Calculated properties

Q: What does ωB97M-V//r2SCAN+rVV10 give for CF<sub>2</sub> on a-SiO<sub>2</sub> with 2.1 OSiMe3 and 2.1 OH per nm² (coverage 0.69 per nm², intact) (remark: not checked against measurements; one small patch, and a learned potential made the glass; the surface is metastable, as it has a lower form; at best metastable, as a reacted form is lower in r2SCAN+rVV10)?
A: The adsorption energy (negative if bound) is -0.30 eV.